{"formula": "amorphous InGaZnO₄ generated with a cooling rate of 3 K/ps", "case": "O atom (neighbours Ga at 1.93 Å (which has 4 O), Ga at 1.98 Å (5 O), Zn at 2.06 Å (4 O), In at 2.33 Å (6 O); 2.44 Å from the defect) at an O vacancy (charge 0; the missing O was bonded to 1 In, 1 Ga and 2 Zn; nearest metals Zn at 1.4 Å, Zn at 1.7 Å, In at 2.3 Å, Ga at 2.7 Å and Ga at 3.1 Å), 1 eV broadening applied, energy calibrant: measured ZnO peak", "xc": "r2SCAN with half a core hole", "remark": "such values missed their lab check; a learned potential made the glass; includes a lasting rearrangement of the glass", "O K-edge absorption threshold (taken at a cross-section of 0.25 Mb) [eV]": 532.22, "normalized first moment of the O K-edge XAS spectrum over 528–548 eV [eV]": 538.55, "oxygen K-edge absorption peak energy (1st of 2 peaks) [eV]": 534.4, "energy of the 2nd of 2 maxima in the oxygen K-edge X-ray absorption spectrum [eV]": 538.5}